## clean vicinal Si(001)-2×1 with rebonded SB steps, reaction BH3(g) → BH2* + H* (dissociative adsorption) at two neighbouring rebonded atoms at a step's foot (bare Si and bare Si), surface cell area 4.73 nm²
HSE06-D3(BJ)//r2SCAN+rVV10 results
remark: not checked against measurements; other bonds change too; the steps were kept buckled, though a level form with spins is lower in some methods
ΔE_ads before reaction (negative if bound): -1.57 eV

## β-Si3N4(0001) bearing 6.0 NH2 groups and 6.0 NH groups per nm², reaction N-H* + SiMe3Cl → N-SiMe2Cl* + CH4 (first ligand exchange), surface cell area 1.50 nm²
r2SCAN+rVV10 results
remark: not checked against measurements
ΔE_ads before reaction (negative if bound): -0.44 eV
E(separated products) − E(separated reactants): -1.06 eV
E_rxn with the gaseous product still adsorbed, relative to the separated reactants: -1.22 eV
energy cost of desorbing the gaseous product from the surface: 0.16 eV

## α-cristobalite SiO2(101) surface with a single-silanol density of 4.9 nm⁻², reaction O-H* + HfCl4 → O-HfCl3* + HCl (first ligand exchange), surface cell area 1.63 nm²
ωB97M-V//r2SCAN+rVV10 results
remark: not checked against measurements
ΔE_ads before reaction (negative if bound): -1.24 eV
E(separated products) − E(separated reactants): -0.75 eV

## H-covered Si(001)-2×1, reaction SiH3CH3(g) + H* → SiH2CH3* + H2(g) (exchange with a surface group; the two bonds swap partners) at a surface Ge atom next to Ge, 2.36 nm² cell
HSE06-D3(BJ)//r2SCAN+rVV10 results
remark: not checked against measurements
pre-reaction adsorption energy (negative = energetically favorable): -0.35 eV
net energy change from isolated reactants to isolated products: -0.42 eV
net energy change for adsorption plus surface reaction, starting from separated reactants and excluding product desorption: -0.46 eV
ΔE for desorption of the volatile product: 0.04 eV

## Cl-covered Si(001)-2×1, with one C atom just under the site, reaction H2(g) + Cl* → H* + HCl(g) (exchange with a surface group; the two bonds swap partners) at a surface Si atom, surface cell area 2.36 nm²
r2SCAN+rVV10 results
remark: not checked against measurements
ΔE_ads before reaction (negative if bound): -0.03 eV
E(separated products) − E(separated reactants): 0.74 eV
E_rxn with the gaseous product still adsorbed, relative to the separated reactants: 0.59 eV
energy cost of desorbing the gaseous product from the surface: 0.15 eV